Calculated properties

Mg3V2O8 [Cmce]
functional: DFT (r2SCAN)
highest phonon frequency: 959 cm-1
highest longitudinal phonon frequency at gamma: 959 cm-1
mean phonon frequency: 421 cm-1
Debye temperature of the mean phonon frequency: 808 K
widest phonon gap: 152 cm-1
zero point energy: 78.3 meV/atom

ZnNiScO4 [C2/c]
functional: r2SCAN+U
highest phonon frequency: 660 cm-1
mean phonon frequency: 362 cm-1
Debye temperature of the mean phonon frequency: 695 K
widest phonon gap: 0 cm-1
zero point energy: 67.3 meV/atom
isochoric specific heat at 298 K: 0.572 J/(g K)

NaCa3RuO6 [R-3c]
functional: DFT (r2SCAN)
highest phonon frequency: 684 cm-1
mean phonon frequency: 322 cm-1
Debye temperature of the mean phonon frequency: 617 K
widest phonon gap: 43 cm-1
zero point energy: 59.8 meV/atom
isochoric specific heat at 298 K: 0.649 J/(g K)

trigonal Na₁₄Cd₂O₉ [P3̄]
functional: DFT (r2SCAN)
highest phonon frequency: 502 cm-1
highest longitudinal phonon frequency at gamma: 493 cm-1
mean phonon frequency: 241 cm-1
Debye temperature of the mean phonon frequency: 462 K
widest phonon gap: 20 cm-1
zero point energy: 44.8 meV/atom

α-technetium trichloride
functional: r2SCAN+rVV10
remark: may be too low, without LO-TO splitting
highest phonon frequency: 404 cm-1

β-PtO2 [Pnnm]
functional: DFT (r2SCAN)
highest phonon frequency: 736 cm-1
highest longitudinal phonon frequency at gamma: 731 cm-1
mean phonon frequency: 425 cm-1
Debye temperature of the mean phonon frequency: 815 K
widest phonon gap: 150 cm-1
zero point energy: 79.0 meV/atom

rhombohedral Sc₂GeBr₂ [R3̄m]
functional: r2SCAN+rVV10
remark: may be too low, without LO-TO splitting
highest phonon frequency: 307 cm-1

Ga4Cr2O9 [P-3c1]
functional: r2SCAN+U
highest phonon frequency: 712 cm-1
mean phonon frequency: 400 cm-1
Debye temperature of the mean phonon frequency: 768 K
widest phonon gap: 0 cm-1
zero point energy: 74.4 meV/atom
isochoric specific heat at 298 K: 0.516 J/(g K)